Simulation summary

With binary-encounter-Bethe (BEB) theory on G0W0 levels//ωB97X-D3(BJ), we obtain for gaseous Zn(NCO)2 (name: bis(isocyanato)zinc) (remark: not checked against measurements) an electron-impact ionisation rate coefficient for Maxwellian electrons at kT = 2 eV of 1.4e-16 m³/s, an electron-impact ionisation rate coefficient for Maxwellian electrons at kT = 3 eV of 1.4e-15 m³/s, an electron-impact ionisation rate coefficient for Maxwellian electrons at kT = 5 eV of 1.1e-14 m³/s and an electron-impact ionisation rate coefficient for Maxwellian electrons at kT = 10 eV of 6.4e-14 m³/s.
With r²SCAN+rVV10//rev-vdW-DF2, we obtain for SiH4 adsorbed on Ni/Si-terminated NiSi(111) precovered with 2.6 PF3 per nm² (1.16 nm² cell) (remark: the same calculation in rev-vdW-DF2 missed its lab check on clean surfaces) an E_ads (negative if bound) of -0.33 eV and a ΔE_ads relative to the clean surface (positive = weaker adsorption) of -0.05 eV.
Calculations on the Be–vacancy complex (Be_Ga–V_Ga) in beta-Ga2O3 (charge -1, spin 1/2, on the Ga site with 4 O at a mean 1.84 Å and the Ga site with 6 O at a mean 2.00 Å, about C1 symmetry, nucleus: Ga with 6 O at 1.89 to 2.20 Å, 2.2 Å from the atom with the most spin) with DD-PBE0 on HSE06 geometries (remark: this charge is never the stable one; the ground state is unsure; the isotropic part lacks core polarization) yield a ⁶⁹Ga isotropic hyperfine coupling of -18.4 MHz and an axial hyperfine coupling constant b of ⁶⁹Ga (with A∥ = a + 2b) of 1.29 MHz.
Calculations on an O atom (bonded to 1 In, 2 Ga and 1 Zn at 1.88 to 2.21 Å) in amorphous 1:2:1 indium-gallium-zinc oxide (quenched structure 6, no defects) with r²SCAN with semicore states (remark: such values missed their lab check; a learned potential made the glass; the sign means little, as η is near 1) yield a ¹⁷O C_Q of -2.42 MHz.
Calculations on a substitutional N impurity at the S site (N_S) in ordered ZnSe0.25S0.75 in P-43m (ordered phase of the alloy) with HSE06 yield a r_min(N–Se), charge state q = +1 of 1.99 Å, an off-centre displacement of the N atom at charge +1 of 1.10 Å, a r_min(N–Zn), charge state q = -1 of 1.96 Å and an off-centre displacement of the N atom at charge -1 of 0.00 Å.
With TASK, we obtain for interstitial O near the interface of SiO2 on Si(001) (0.4 Å into the Si from interface 1, bonded to 2 Si at charge +2, bonded to 2 Si at charge -2) (remark: one site in one model; includes a wider rearrangement of the stack; the defect moves or rebonds away from this site; its depth differs with its charge; the same calculation in HSE06 missed its lab check) a spacing of the (q/q−1) and (q+1/q) charge transition levels, U_eff = ε(q/q−1) − ε(q+1/q), at q = +1 of -2.48 eV.
Calculations on a Zn atom (bonded to 4 O; 3.25 Å from the defect) at interstitial H (charge -1; as a hydroxyl; nearest metals Zn at 2.4 Å, Ga at 2.4 Å, Ga at 2.4 Å, Zn at 2.5 Å and Ga at 2.6 Å) in amorphous Ga-Zn oxide (Ga:Zn = 2:1) with LAK on r²SCAN geometries (remark: such values missed their lab check; a learned potential made the glass; metals trap two of the electrons; includes a lasting rearrangement of the glass) yield a ⁶⁷Zn quadrupolar coupling constant C_Q of -27.1 MHz.
With RPBE//r²SCAN+rVV10, we obtain for the ligand transfer F* + SiCl2(CH3)2 → Cl* + SiFCl(CH3)2, which hands Cl to a top Li atom (originally bonded to 5 F) on (100) facet of LiF (periodic surface cell, 1.18 nm² in area) (remark: not checked against measurements) a pre-reaction adsorption energy, negative for a bound state of 0.24 eV, a reaction energy with products still adsorbed, relative to the separated reactants of 1.04 eV and a reaction energy ΔE = E(separated products) − E(separated reactants), lowest-energy surface structure found of 0.04 eV.
With r²SCAN on HSE06 geometries, we obtain for a substitutional Be impurity at the Al site (Be_Al) in sapphire (Al2O3) (q = +2, S = 3/2, approximately C3 symmetry) a sum of Al atomic spin populations of -0.06 electrons, a sum of Be atomic spin populations of -0.01 electrons and a sum of O atomic spin populations of 3.06 electrons.
With harmonic transition-state theory on RPBE//rev-vdW-DF2, we obtain for Mo(PF3)6* → Mo(PF3)5* + PF3* on the Mo/N-terminated β-Mo2N(001) surface (remark: a lower path, on which other bonds change too, may exist; only an estimate, as no saddle converged; further bonds break past the saddle) a log10 of the reverse reaction rate per site in s⁻¹ at unit coverages and 300 °C of -8.9 and a log10 of the fraction of gas-phase collisions with the surface that lead to reaction at 300 °C of -26.8.
With r²SCAN+rVV10, we obtain for the band of the bend of OH bonded to Si (mixed with the Si-O stretch of OH bonded to Si; motion of the slab's own bonds; one mode per cell) at the reacting site before the step O-SiMe3* + ZrCp(NMe2)3 → O-Zr(C5H5)(NMe2)2* + SiMe3(NMe2) (earlier: SiMe3(NMe2) binds at O-H and loses NMe2 as HNMe2) on α-cristobalite SiO2(101) with 4.9 single silanols per nm² (1.6 nm² cell) (remark: such values missed their lab check in r2SCAN+rVV10) a harmonic frequency of 980 cm-1.
Calculations on an O atom (neighbours Zn at 1.94 Å (which has 3 O), Zn at 2.01 Å (4 O), Zn at 2.02 Å (4 O), Zn at 2.15 Å (4 O); 1.52 Å from the defect) at an O vacancy (charge +2; the missing O was bonded to 4 Zn; nearest metals Zn at 1.8 Å, Zn at 1.9 Å, Zn at 2.0 Å, Zn at 2.1 Å and Zn at 3.0 Å) in a-In-Zn-O (cation ratio In:Zn = 1:3) with r²SCAN ΔSCF (remark: not checked against measurements; a learned potential made the glass; without the cell's charged background, about 0.2 eV higher per unit of positive charge) yield a ΔBE(O 1s) relative to the O mean in the defect-free film of 0.56 eV.
With r2SCAN, we obtain for the P–H complex (P_Si–H_i) in zircon-type ZrSiO4 (q = -2) a Bader charge of one O atom 1.8 Å from the defect center (lower value of the 2 types at that distance) of -1.40 e, a Bader charge of one O atom 1.8 Å from the defect center (higher value of the 2 types at that distance) of -1.32 e, a Bader charge on a single O atom at 2.1 Å from the defect centre of -1.43 e, a Bader charge on a single O atom at 2.3 Å from the defect centre of -1.19 e, a Bader charge on a single O atom at 2.8 Å from the defect centre of -1.49 e and a Bader charge on a single O atom at 2.9 Å from the defect centre of -1.49 e.
Calculations on the band of the Si-H stretch of SiH bonded to three Si (2 modes per cell) beside the reacting site before the step BH3(g) → BH2* + H* (at two bonded surface atoms (bare Si and bare Si)) on otherwise H-covered Si(110) (1.3 nm² cell) with r²SCAN+rVV10 yield an intensity-weighted band center in the harmonic approximation of 2135 cm-1, a Morse-estimated fundamental ν_01 of 2055 cm-1 and a harmonic freq. (deuterated, H → D) of 1535 cm-1.
With r²SCAN-D4//ωB97X-D3(BJ), we obtain for the gas-phase conversion of Mo(CH3O)Cl3 to Mo(CH3O)2Cl2 via protonolysis by CH3OH with release of HCl (remark: the same calculation in ωB97M-V missed its lab check on transition metals' reaction enthalpies) a 298 K reaction enthalpy of 12.6 kJ mol⁻¹.
Calculations on Ta on Zr's site next to interstitial H in monoclinic ZrO2 in P21/c (charge +1, spin 1/2, about C1 symmetry, nucleus: Zr with 7 O at 2.05 to 2.26 Å, 3.54 Å from the atom with the most spin) with HSE06 (remark: hardly checked against measurements for such a metal; this charge is never the stable one; the isotropic part lacks core polarization) yield a ⁹¹Zr dipolar hyperfine term T (A∥ = a_iso + 2T) of 0.52 MHz.
With CCSD(T) with measured sublimation enthalpies, we obtain for the reaction Rh(MeCp)(chd)(g) + 12 HCOOH(g) → Rh(s) + 24 CO(g) + 39/2 H2(g) (chd: 1,3-cyclohexadiene) a ΔH_298K for the reaction of 16.90 eV.
Calculations on an ordered monolayer of the sulfonic acid C10H5F17O3S (R-SO3H → RSO3* + ½ H2, R = 1H,1H,2H,2H-perfluorodecyl) on (111) face of bare platinum with rev-vdW-DF2 (remark: not checked against measurements; a small difference, which magnifies errors) yield a differential reaction energy per molecule from 2.50 to 3.00 molecules/nm² (negative = favorable) of -1.2 eV.
With rev-vdW-DF2, we obtain for CH3CHCH2* on CO-precovered Ir(211), 7.3 CO nm⁻² (slab area 1.09 × 10⁻¹⁴ cm² per cell) (remark: the layer rearranges into a higher form than its reference, and a lower one may exist; the layer has a lower arrangement that the search missed) a net Bader charge of the adsorbate of 0.00 e, a ΔWF on adsorption of -0.42 eV and an upper end of the adsorbate's harmonic vibrational spectrum of 3062 cm-1.
With HSE06 on r²SCAN geometries, we obtain for an O atom (bonded to 3 In and 1 Ga; to 2 In and 1 Ga without the defect; 2.74 Å from the defect) at interstitial H (charge -1; as H on metal; nearest metals In at 1.8 Å, In at 2.0 Å, Ga at 3.1 Å, Ga at 3.5 Å and Ga at 3.7 Å) in a-In-Ga-O (cation ratio In:Ga = 1:1) (remark: such values missed their lab check; a learned potential made the glass; usually not the lowest form at this charge) a ¹⁷O C_Q of 2.61 MHz.
With ωB97M-V/SMD//B3LYP-D4, we obtain for the aqueous oxidation of the Si-Si bond of SiH(NH2)2-SiH3 (a cluster model of silicon-rich nitride) by H2O2 (stepwise oxidation mechanism, 3 additional explicit waters, etchant concentration 1 mol/L) (remark: this method missed its lab check) a ΔG(separated reactants → reactant complex) at 25 °C of 22.3 kJ mol⁻¹, a ΔG_IM relative to the sum of the isolated reactants (adduct intermediate, T = 25 °C) of -11.6 kJ mol⁻¹, a free energy of the second transition state (Si–O bond forming, Si–Si and O–O bonds breaking, hydrogen transfer) with respect to the isolated reactants at 25 °C of 26.3 kJ mol⁻¹ and a Gibbs free energy of the product complex relative to the separated reactants at 25 °C of -565.9 kJ mol⁻¹.
Calculations on interstitial Ar in RhSi in Pnma (most stable site, Ar takes a site of Si and pushes that atom out, Ar next to 4 Rh and 3 Si, host Si displaced off the lattice sites) with r2SCAN yield a d_min(Ar-Rh) of 2.29 Å, a d_min(Ar-Si) of 2.50 Å and an Ar offset from the closest perfect-lattice Si position (a vacancy) of 0.66 Å.
With r²SCAN+rVV10, we obtain for AlN:Mg,Si (16.7 and 16.7 cat%, respectively), layered hexagonal structure with the layers fixed flat (lattice-matched in plane to wurtzite (0001), biaxially strained by -3%, one SQS supercell (Al32Mg8Si8N48)) (remark: not checked against measurements) an energy relative to the wurtzite film of 646.0 meV per formula unit.
With PBEsol on r²SCAN geometries, we obtain for Zn migration by the vacancy mechanism in HfC in Fm-3m (on C's site, paired with a vacancy of C) (remark: not checked against measurements; activation energies built on it missed their lab check) a migration barrier in all three dimensions of 3.68 eV and an E_saddle,max (solute hops) − E_min (solute–vacancy pair) of 2.08 eV.